We ran r2SCAN + spin-orbit coupling on LiNO3·3H2O in Cmcm and found that its VB spin splitting is 0.00 meV, its linear spin-splitting coefficient for holes is 0.00 eV Å, its spin splitting of the conduction band is 0.00 meV and its spin-splitting coefficient α for conduction electrons is 0.00 eV Å.

When O2Si in #182 is calculated with r2SCAN + spin-orbit coupling, the VB spin splitting is 12 meV and the spin splitting of the conduction band is 0.00 meV.

We ran r2SCAN + spin-orbit coupling on C22H16Cl2N6O4 in #2 and found that its VB spin splitting is 0.00 meV, its linear spin-splitting coefficient for holes is 0.00 eV Å, its spin splitting of the conduction band is 0.00 meV and its spin-splitting coefficient α for conduction electrons is 0.00 eV Å.

When cubic O6Pb2ScTa in #225 is calculated with r2SCAN + spin-orbit coupling, the VB spin splitting is 0.00 meV, the linear spin-splitting coefficient for holes is 0.00 eV Å, the spin splitting of the conduction band is 0.00 meV and the spin-splitting coefficient α for conduction electrons is 0.00 eV Å.

We ran r2SCAN + spin-orbit coupling on C20H26N4 in #2 and found that its VB spin splitting is 0.00 meV, its linear spin-splitting coefficient for holes is 0.00 eV Å, its spin splitting of the conduction band is 0.00 meV and its spin-splitting coefficient α for conduction electrons is 0.00 eV Å.

When O15Pb5Ti3Zr2 in #25 is calculated with r2SCAN + spin-orbit coupling, the VB spin splitting is 12 meV, the linear spin-splitting coefficient for holes is 0.39 eV Å and the spin splitting of the conduction band is 56 meV.

We ran r2SCAN + spin-orbit coupling on C10H15Cl2N3Zn in #2 and found that its VB spin splitting is 0.00 meV, its linear spin-splitting coefficient for holes is 0.00 eV Å, its spin splitting of the conduction band is 0.00 meV and its spin-splitting coefficient α for conduction electrons is 0.00 eV Å.

When BaBr6Na4 in #63 is calculated with r2SCAN + spin-orbit coupling, the VB spin splitting is 0.00 meV, the linear spin-splitting coefficient for holes is 0.00 eV Å, the spin splitting of the conduction band is 0.00 meV and the spin-splitting coefficient α for conduction electrons is 0.00 eV Å.

We ran r2SCAN + spin-orbit coupling on Ca2MgSb2 in #36 and found that its VB spin splitting is 16 meV, its linear spin-splitting coefficient for holes is 0.53 eV Å, its spin splitting of the conduction band is 0.00 meV and its spin-splitting coefficient α for conduction electrons is 0.06 eV Å.

We ran r2SCAN + spin-orbit coupling on Al2Cl2O5Sr3 in #19 and found that its VB spin splitting is 0.00 meV and its spin splitting of the conduction band is 0.00 meV.

When C15H7FO2 in #2 is calculated with r2SCAN + spin-orbit coupling, the VB spin splitting is 0.00 meV, the linear spin-splitting coefficient for holes is 0.00 eV Å, the spin splitting of the conduction band is 0.00 meV and the spin-splitting coefficient α for conduction electrons is 0.00 eV Å.

We ran r2SCAN + spin-orbit coupling on CaCu2O20Si8 in #114 and found that its VB spin splitting is 0.00 meV and its spin splitting of the conduction band is 0.00 meV.